nickel monosilicide (NiSi) (Pnma, orthorhombic), Mo atom occupying a Ni lattice site (Mo_Ni); RPBE + defect scattering theory (remark: not checked against measurements); orientationally averaged specific residual resistivity (dilute limit): 24.7 μΩ cm per at.%
TiAlN₂ (I4₁/amd, tetragonal), F interstitial defect (Fᵢ), kick-out configuration with F on the N site, in equilibrium with 1 bar F₂, provided no compound precipitates; RPBE on rescaled r2SCAN geometries (remark: not checked against measurements); log10 of the fluorine solubility (atoms per host atom) at 100 °C: -31.2; log10 of the fluorine solubility (atoms per host atom) at 400 °C: -19.2; log10 of the fluorine solubility (atoms per host atom) at 800 °C: -13.6
SiCH₃ adsorbed on Si-terminated t-WSi₂(112); optB88-vdW//rev-vdW-DF2 (remark: the same calculation in rev-vdW-DF2 missed its lab check); reaction energy to form it from the gases CH₄, SiH₄ and H₂: -0.09 eV
wurtzite GaN co-doped with Be (12.5% of cation sites) and Ti (12.5% of cation sites), zero stress, single Ga₃₆Be₆Ti₆N₄₈ SQS, monodomain state; r2SCAN+rVV10 (remark: not checked against measurements); elastic constant C11: 339 GPa; elastic constant C12: 137 GPa; elastic constant C13: 111 GPa; elastic constant C33: 333 GPa; elastic constant C44: 91 GPa
uncovered MgO (100) crystal face, etch step NF3(g) → F (on 1 Mg) + NF2 (on 3 Mg and 1 O) (NF3 breaking its N-F bond), cell area 1.41 nm²; r2SCAN+rVV10; slab HOMO energy vs. vacuum before the reaction step: -5.47 eV; slab LUMO energy vs. vacuum before the reaction step: -1.40 eV; change in surface-normal dipole per cell at the TS vs. the pre-reaction surface (outward positive): -0.39 e Å
amorphous ternary oxide containing indium and zinc in a mole ratio of 1 to 1, Zn atom (bonded to 4 O; 3.21 Å from the defect) at interstitial H (charge -1; as H on metal; nearest metals Zn at 1.6 Å, Zn at 1.8 Å, In at 2.6 Å, In at 2.8 Å and Zn at 3.2 Å); DFT (r2SCAN) (remark: such values missed their lab check; a learned potential made the glass; usually not the lowest form at this charge; includes a lasting rearrangement of the glass); zinc-67 quadrupolar coupling C_Q: 30.9 MHz; EFG asymmetry parameter η: 0.10
surface reaction Al(C₂H₅)I_ads → AlI_ads + C₂H₅_ads on Al₃Ti(110), Al termination; harmonic transition-state theory on rev-vdW-DF2 (remark: this method missed its lab check on barriers); 200 °C forward rate constant, log10(k/s⁻¹): 7.8; 300 °C forward rate constant, log10(k/s⁻¹): 8.5; 400 °C forward rate constant, log10(k/s⁻¹): 9.1; 300 °C reverse rate constant per site at unit coverages, log10(k/s⁻¹): 12.5
ferroelectric orthorhombic zirconium dioxide, Si atom occupying an O lattice site (Si_O), at the 4a Wyckoff position with 3 Zr + 1 O neighbours, average distance 2.23 Å; DD-RSH-CAM; shortest Si–O bond length, q = +4: 1.68 angstrom; off-center distance of the Si dopant, charge state +4: 1.76 angstrom; shortest Si–O bond length, q = +2: 1.70 angstrom; off-center distance of the Si dopant, charge state +2: 1.20 angstrom; shortest Si–O bond length, q = 0: 1.76 angstrom; off-center distance of the Si dopant, charge state 0: 0.95 angstrom
cubic perovskite STO, Ru atom occupying a Sr lattice site (Ru_Sr); hybrid DFT (HSE06); shortest Ru–O bond length, q = +4: 1.61 angstrom; off-center distance of the Ru dopant, charge state +4: 0.97 angstrom; shortest Ru–O bond length, q = +2: 1.89 angstrom; off-center distance of the Ru dopant, charge state +2: 1.05 angstrom; shortest Ru–O bond length, q = +1: 1.94 angstrom; off-center distance of the Ru dopant, charge state +1: 1.02 angstrom
amorphous In-Ga-Zn-O (In:Ga:Zn = 5:1:3), Zn atom (bonded to 4 O; to 5 O without the defect; 2.51 Å from the defect) at an O vacancy (charge +2; the missing O was bonded to 2 In, 1 Ga and 1 Zn; nearest metals In at 2.3 Å, In at 2.3 Å, Zn at 2.5 Å, Ga at 2.9 Å and In at 3.3 Å); DFT (r2SCAN) (remark: not checked against measurements; a learned potential made the glass; the structure isn't a minimum in HSE06; includes a lasting rearrangement of the glass; without the cell's charged background, about 0.2 eV higher per unit of positive charge; with the core hole its sign may differ); initial-state Zn 1s core-level binding energy shift relative to the Zn average in the defect-free film: 0.42 eV; initial-state Zn 1s core-level shift (CLS) from the same atom's binding energy in the pristine structure: 0.39 eV
IGZO (InGaZnO₄) (P2/m, monoclinic), W–vacancy complex (W_In–V_Zn), Ga and Zn ordered in rows, charge +2, spin 1/2, on the In site with 6 O at a mean 2.19 Å, about C1 symmetry, nucleus: W with 7 O at 1.80 to 2.38 Å, part of the defect, 4.26 Å from the atom with the most spin; DD-PBE0 on HSE06 geometries (remark: transition-metal guests' couplings missed their lab check; not fully relaxed; the PAW potential made test molecules' isotropic parts too large; the isotropic part lacks core polarization); A_iso(¹⁸³W): -0.08 MHz
surface decomposition of HCN* to CH* + N* on the Si termination of TaSi₂(101̄2); RPBE//rev-vdW-DF2 (remark: not checked against measurements; the surface itself rearranges); surface reaction energy ΔE, each adsorbate in its own cell: -0.91 eV